{"formula": "α-cristobalite SiO2(101) with 4.9 single silanols per nm²", "case": "Y atom (in C12H14Y; bonded to 10 C, and to 2 O of the surface) of the adsorbed product of the step O-H* + Y(MeCp)3 → O-Y(MeCp)2* + MeCpH, coverage 0.61 per nm²", "xc": "PBEsol ΔSCF on r2SCAN+rVV10 geometries", "remark": "its lab check passed, but had no case like this; its calibration, in a metal, may not carry over; the product may have lower forms; less sure for a transition metal in a compound", "Y 3d5/2 binding energy (referenced to the vacuum level of the adsorbate-free surface, calibrated to one measured line) [eV]": 162.05}